DFT results

When an atomically thin sheet of antimony(III) telluride in No. 166 (N = 3 layers) is calculated with PBEsol+D3(BJ), the electron affinity (EA) is 4.39 eV. When Ti on the In site (TiIn) in Al1 Ga2 In1 O6 in No. 146 (substitution level 1/4) is calculated with DFT (PBE), the total spin magnetic moment of the cell is 0.924 μ_B and the largest atomic spin magnetic moment is 0.635 μ_B. When Cd12 S10 Se1 Te1 in No. 1 is calculated with DFT-LDA, the CBM effective mass is 0.08 mₑ. We ran DFT (PBEsol) on Ca2 Li1 Tl1 in No. 225 and found that its unit cell dimension a is 7.611 Å. When the (11-20) face of Cd1 Pb1 in No. 187 (film thickness 5.1 Å) is calculated with DFT (PBE) (remark: doubtful), the DOS near E_F (about ±0.2 eV) is 0.515 states/eV per atom. We ran DFT (r2SCAN) on a (0001)-oriented film of tantalum disilicide (thickness ≈ 9 Å, Mo substituted for the outermost Ta) and found that its work function Φ is 4.45 eV. When FeCoPdNi in Pmmm is calculated with WC, the DOS near E_F (about ±0.4 eV) is 0.793 states/eV per atom, the spin polarisation near the Fermi level is -54.09 % and the largest atomic spin magnetic moment is 2.871 μ_B. We ran GW (G0W0 from PBEsol) on Mg1 Se2 Sr1 in No. 123 and found that its calculated band gap is 1.83 eV. We ran DFT (PBEsol) on Zn on the Ga site (ZnGa) (next to 4 As) in As2 Ga3 P1 in No. 186 (substitution level 1/18) and found that its unit cell dimension a is 3.921 Å, its cell length c is 19.54 Å, its avg. dopant–NN distance (4 neighbors) is 2.410 Å and its volume change per atom is -0.362 %. When the (110) face of Hf1 Si2 Ti1 in No. 26 (film thickness 9.0 Å) is calculated with PET-OMat-S (machine-learned potential), the γ_surf is 1.98 J m⁻². We ran DFT (PBEsol) on the (001) face of titanium nitride (film thickness 16.8 Å) and found that its average distance from each atom to its closest neighbor is 2.072 Å, its slab thickness between the outermost nuclei is 14.85 Å and its shortest interatomic distance is 1.981 Å. We ran DFT (PBEsol) on an atomically thin sheet of Se4 Sn1 Ti1 in No. 12 (N = 2 layers) and found that its DOS near E_F (about ±0.2 eV) is 0.226 states/eV per atom. We ran DFT (r2SCAN) on the (100) face of Br2 Cl3 Cs3 I1 Rb3 in No. 35 (film thickness 8.7 Å) and found that its calculated band gap is 4.44 eV. We ran DFT (PBEsol) on GaSb in I-4m2 (under +3% of biaxial strain in the (001) plane) (remark: doubtful: the k-points may have missed a band edge, or a crossing of bands) and found that its calculated E_LUMO − E_HOMO is 0.073 eV. We ran DFT (PBE) on the (11-20) face of delafossite copper indium oxide in No. 166 (film thickness 5.0 Å) and found that its γ_surf is 0.86 J m⁻². We ran PBE+D3(BJ) on S1 Sb8 Se5 Te6 in No. 1 and found that its density is 6.230 g/cm^3, its average distance from each atom to its closest neighbor is 2.851 Å, its unit cell dimension a is 8.251 Å, its lattice constant b is 8.264 Å, its cell length c is 10.06 Å and its average distance from S to its 3 nearest neighbors is 2.699 Å.